crystal & case & method & remark & peak absorption cross section at the oxygen K edge (1st peak out of 3) [Mb] & σ$_{abs}$ at O K-edge peak 2 of 3 [Mb] & O K-edge NEXAFS cross section at the 3rd of 3 maxima [Mb] \\
\hline
non-crystalline InGaZnO$_{4}$ & O atom (neighbours Ga at 1.87 Å (which has 4 O), Ga at 1.93 Å (4 O), Ga at 1.93 Å (4 O)), undefected host, quenched structure no. 3, broadening width 1 eV, energies corrected to reproduce the experimental peak in ZnO & LAK with a full core hole on r²SCAN geometries & not checked against measurements; a learned potential made the glass & 1.33 & 0.53 & 0.39 \\